Simulation summary

| Compound | Space group | System | Theory | Result |
|---|---|---|---|---|
| SrPtSi(001) surface | #198 | 13.1 Å thick film | AM05 | density of states within about 0.2 eV of the Fermi energy 0.434 states/eV per atom |
| rhombohedral Cr2S3 | R-3 | P substituting for S, 1 in 18 | r²SCAN | substitutional energy 1.95 eV |
| C14 HfOs₂ | - | Ta atom occupying a Hf lattice site, 1/12 substitution | PBE | density of states within about 0.4 eV of the Fermi energy 0.889 states/eV per atom |
| niobium nitride | - | (101̄0) slab, approx. thickness 8 Å, Hf instead of the outermost Nb | r2SCAN+SOC | work function Φ 4.03 eV |